DFT results

Within MACE-MPA-0+D3(BJ) (machine-learned potential), InTe (space group P63/mmc) (on the lattice of InSe) is found to have a lowest q = 0 optical phonon frequency ν$_{opt}$ (minus sign if imaginary) of 19.50 cm^-1.
Within rev-vdW-DF2, CdPbO$_{2}$ (space group P4mm, no. 99) is found to have an atomic volume of 17.6 Å3/atom.
Within SCAN, CoCu (space group P4/nmm) is found to have a magnetic moment per atom of 0.89 μB/atom.
Ga$_{3}$Al$_{3}$NSb$_{5}$ (space group Pmm2, no. 25) was studied in PET-OMAD-S (machine-learned potential) (remark: without LO-TO splitting), where its maximum zone-center phonon frequency (no LO-TO splitting) equals 353 cm^-1.
Al₂GaInN₄ (space group I4̄, tetragonal) was studied in PBE0@PBE, where its calculated min. direct gap equals 4.114 eV.
FeB-type titanium monosilicide (space group Pnma, no. 62) was studied in DFT-PBEsol, where its atomic volume equals 14.5 Å3/atom.
A two-dimensional structure of Sb$_{2}$Se$_{2}$Te was studied in DFT-PBE (remark: without LO-TO splitting), where its maximum zone-center phonon frequency (no LO-TO splitting) equals 190 cm^-1.
Al$_{7}$InN$_{4}$P$_{4}$ (space group Cm, no. 8) was studied in r2SCAN+D3(BJ), where its calculated E$_{g}$ equals 0.74 eV.
Within PET-OMat-S (machine-learned potential), TiNbAl$_{6}$ (space group Cmmm, no. 65) is found to have a lowest q = 0 optical phonon frequency ν$_{opt}$ (minus sign if imaginary) of 149.7 cm^-1.
Within HSE06@PBE, CuAu-ordered Ga2PAs (space group P-4m2) (-3% biaxial strain in the (001) plane, other dimensions held) is found to have a calculated min. direct gap of 2.076 eV. Measurements on GaP0.5As0.5 (alloy, F-43m) find a smallest direct gap of 2.04 eV (polycrystal, 1e+17 carriers per cm³, 300 K, electroreflectance).
Zn$_{4}$ZrP$_{2}$As$_{2}$ (space group P4/mmm, no. 123) was studied in MACE-MPA-0 (machine-learned potential), where its bulk modulus B equals 78 GPa.
Within r2SCAN0, LaZnPO (space group P4/nmm, no. 129) is found to have a calculated min. direct gap of 2.388 eV. Experiment gives it a band gap of 1.5 eV (approximate).
NaCl-type lanthanum mononitride (+2.4% axial strain along [001] at fixed cross-section) was studied in DFT-PBEsol, where its strain energy per atom equals 6.360 meV per atom and its longitudinal stress in uniaxial tension (+) or compression (−) equals 4.791 GPa.
Lu$_{2}$ScAlO$_{6}$ (space group I4/m, no. 87) (P = 8 GPa) was studied in DFT-PBEsol (remark: doubtful), where its hole effective mass (harmonic mean over directions) equals 1.304 m₀.
Within SevenNet-l3i5 (machine-learned potential), sodium metagermanate (Na$_{2}$GeO$_{3}$) (space group Cmc2$_{1}$, no. 36) is found to have a formation energy of -1.80 eV/atom.
tungsten diarsenide (WAs$_{2}$) (space group I4/mmm, no. 139) was studied in PBE+D3(BJ), where its atomic volume equals 17.4 Å3/atom.
MgAuBi (space group P4/nmm) was studied in DFT-PBEsol, where its D(E) averaged from about 0.2 eV below to about 0.2 eV above E$_{F}$ equals 0.243 states/eV per atom.
Within r2SCAN+D3(BJ), Al$_{2}$TeSe (space group P6$_{3}$mc, no. 186) is found to have a bulk modulus B of 28 GPa.
SnGe (space group F$\bar{4}$3m, no. 216) was studied in PW91, where its atomic volume equals 30.2 Å3/atom.
Within DFT (LDA), magnesium tin nitride (MgSnN$_{2}$) (space group P3m1, no. 156) is found to have a formation energy of -0.52 eV/atom.
WTiSe2Te2 (space group P-6m2) was studied in rev-vdW-DF2, where its D(E) averaged from about 0.2 eV below to about 0.2 eV above E$_{F}$ equals 0.525 states/eV per atom.
Within DFT (LDA), Tl$_{2}$InSbS$_{4}$ (space group P$\bar{4}$2m, no. 111) is found to have a formation energy of -0.25 eV/atom.
Within DFT-PBE, HfTa$_{2}$W$_{2}$Cr (space group C2/m, no. 12) is found to have an atomic volume of 17.4 Å3/atom.
A two-dimensional structure of CrMoO$_{6}$ (biaxial strain ε$_{∥}$ = -0.5%) was studied in LDA+U (remark: doubtful), where its EA equals 7.66 eV.